First-principles data

compound; space group; case; theory; electron affinity χ [eV]
AuTlBr₄; C2/m, #12; nanosheet, 2L; r²SCAN+rVV10; 5.83